DFT results

Cs2Rb2HFBr2 (space group P2/m) by DFT (PBEsol) → formation energy -1.6 eV atom⁻¹
Hf2N2Se (space group P-3m1) by r2SCAN meta-GGA → formation energy -1.9 eV atom⁻¹
Zr2VC (space group P-6m2) by BEEF-vdW → formation energy -0.3 eV atom⁻¹
Zn7S3Te4 (space group Imm2) by PET-OMat-S (machine-learned potential) → formation energy -0.6 eV atom⁻¹
Sn2Se2S (space group Pm) by HSE06 hybrid DFT (remark: doubtful: it includes the strain energy of another functional's geometry) → formation energy -0.3 eV atom⁻¹
LaPdCu4 (space group Cmmm) by r2SCAN meta-GGA → formation energy -0.3 eV atom⁻¹
CdGa4Sb4Te (space group R3m) by DFT-LDA (remark: doubtful: it includes the strain energy of another functional's geometry) → formation energy -0.1 eV atom⁻¹
CdGaAsS (space group R3m) by DFT-LDA → formation energy -0.5 eV atom⁻¹
BaAgO2 (space group P4/mmm) by HSE06 hybrid DFT → formation energy -1.4 eV atom⁻¹
Pd2InGa (space group P4/mmm) by WC → formation energy -0.6 eV atom⁻¹
VPd2Ag (space group P4/mmm) by DFT-LDA → formation energy -0.2 eV atom⁻¹
CsKGe2F6 (space group Pm) by r2SCAN meta-GGA → formation energy -2.6 eV atom⁻¹
MgZnS2 (space group P-4m2) by WC (remark: doubtful: it includes the strain energy of another functional's geometry) → formation energy -1.1 eV atom⁻¹
LaCoGa5 (space group P4/mmm) by DFT-LDA → formation energy -0.5 eV atom⁻¹
PtAg5 (space group Cmmm) by PET-OMat-S (machine-learned potential) → formation energy 0.0 eV atom⁻¹
CsGeTeS2 (space group P1) by r2SCAN+SOC → formation energy -0.7 eV atom⁻¹